{"compound": "Ti5Se4", "space_group": "I4/m", "system": "Pt substituting for Ti (12-fold site), 1 in 15", "method": "r2SCAN meta-GGA", "unit cell dimension a [angstrom]": 9.751, "lattice parameter c [angstrom]": 3.432, "average distance from the dopant site to its 12 nearest neighbors [angstrom]": 2.824, "relative change in mean atomic volume [%]": -0.382}
{"compound": "CsRbPdS2", "space_group": "Imm2", "system": "neutral Pd vacancy, 35-atom cell, from the pure elements", "method": "SevenNet-0 (machine-learned potential)", "formation energy [eV]": 1.57}
{"compound": "monoclinic intermetallic Mg2Pd2In3(1 0 0) slab", "space_group": "No. 12", "system": "9.1 Å slab", "method": "HSE06 hybrid DFT", "remark": "doubtful: it includes the strain energy of another functional's geometry", "surface energy γ [J/m²]": 0.90}
{"compound": "orthorhombic intermetallic Ca3Ir2Zn3(0 0 1) slab", "space_group": "No. 63", "system": "7.4 Å slab", "method": "r2SCAN meta-GGA", "DOS within ~0.2 eV of EF [states/eV per atom]": 0.164}
{"compound": "C14 YbOs2", "system": "neutral vacancy on the osmium sublattice (6-fold site), supercell of 36 atoms", "method": "HSE06 hybrid DFT", "DOS within ~0.4 eV of EF [states/eV per atom]": 0.949}
{"compound": "arsenic tritelluride", "system": "freestanding sheet", "method": "GGA-PBEsol", "ionization energy [eV]": 4.88}
{"compound": "SnGeSi4", "space_group": "P3m1", "method": "SevenNet-0 (machine-learned potential)", "bulk modulus B [GPa]": 64}
{"compound": "monoclinic ordered Ga0.2Al0.8P0.2As0.8(0 1 0) slab", "space_group": "No. 8", "system": "4.0 Å slab", "method": "HISS", "ionization energy [eV]": 6.43}
{"compound": "cubic potassium uranium oxide KUO3", "space_group": "No. 221", "method": "GGA-PBEsol", "atomic volume [Å³/atom]": 15.7}
{"compound": "IrNi6Cu2Ag3", "space_group": "Immm", "method": "GGA-PBEsol", "ρ [g cm⁻³]": 11.09, "avg. NN distance rNN [angstrom]": 2.556, "unit cell dimension a [angstrom]": 3.699, "b [angstrom]": 7.249, "lattice parameter c [angstrom]": 11.11, "mean Cu–neighbor distance (12 nearest neighbors) [angstrom]": 2.601}
{"compound": "tetragonal rubidium iridium oxide Rb4IrO4", "space_group": "No. 87", "method": "DFT-LDA", "remark": "not the ground state", "largest atomic spin magnetic moment [μ_B]": 1.529}
{"compound": "Zr8In2C3N3", "space_group": "P-3m1", "system": "neutral N vacancy (site 2 of 2), 48-atom cell, from the pure elements", "method": "HSE06 hybrid DFT", "remark": "doubtful: it includes the strain energy of another functional's geometry", "formation energy [eV]": 4.11}
{"compound": "rhombohedral ordered Sr0.5Ca0.5Y2S4", "space_group": "No. 160", "method": "OFR2", "calculated widest band gap in the vicinity of the Fermi level [eV]": 2.572, "calculated highest occupied to lowest unoccupied eigenvalue gap [eV]": 2.572}
{"compound": "Sr3Pd2Sn3", "space_group": "C2/m", "method": "r2SCAN meta-GGA", "atomic volume [Å³/atom]": 28.3}
{"compound": "monoclinic Sn6Si5C", "space_group": "No. 8", "system": "silicon-site phosphorus (site 5 of 5), on 1 of 15 sublattice sites", "method": "HSE06 hybrid DFT", "DOS within ~0.4 eV of EF [states/eV per atom]": 0.106}
{"compound": "monoclinic intermetallic Ti4TaAl5", "space_group": "No. 10", "method": "r2SCAN meta-GGA", "separation of the closest pair of atoms [angstrom]": 2.806}
{"compound": "monoclinic Sb2AsS2", "space_group": "No. 12", "system": "arsenic-site carbon, on 1 of 6 sublattice sites", "method": "r2SCAN+D3(BJ)", "substitution energy E_sub [eV]": 3.21}
{"compound": "rhombohedral polonium(11-20) slab", "system": "11.9 Å slab", "method": "GGA-PBEsol", "avg. NN distance rNN [angstrom]": 3.226, "separation of the film's two opposite outermost atomic planes [angstrom]": 9.296, "separation of the closest pair of atoms [angstrom]": 3.209}
{"compound": "triclinic RbSnCl2I(1 1 0) slab", "space_group": "No. 2", "system": "9.2 Å slab", "method": "GGA-PBEsol", "electron affinity χ [eV]": 3.04}
{"compound": "monoclinic tin lead oxide Sn3Pb3O8", "space_group": "No. 6", "method": "SevenNet-0 (machine-learned potential)", "remark": "doubtful: it relaxed to a cell whose proportions differ from the given one's by over 8%", "formation energy [eV per atom]": -1.12}
{"compound": "trigonal cesium yttrium tin chloride CsYSnCl6(11-20) slab", "space_group": "No. 149", "system": "10.8 Å slab", "method": "r2SCAN meta-GGA", "electron affinity χ [eV]": 2.53}
{"compound": "orthorhombic zinc metasilicate", "space_group": "No. 72", "system": "silicon-site bismuth, on 1 of 8 sublattice sites", "method": "HSE06 hybrid DFT", "substitution energy E_sub [eV]": 7.92}
{"compound": "rhombohedral ordered Ga0.25Al0.75P0.25Sb0.75(11-20) slab", "space_group": "No. 160", "system": "8.5 Å slab", "method": "HSE06 hybrid DFT", "calculated electronic band gap [eV]": 1.46}
{"compound": "trigonal barium strontium zinc fluoride BaSr3Zn3F14", "space_group": "No. 157", "method": "HSE06 hybrid DFT", "remark": "doubtful: it includes the strain energy of another functional's geometry", "energy relative to the composition-weighted average of Sr4Zn3F14 and Ba4Zn3F14 in their P-62m forms [meV atom⁻¹]": 13.64}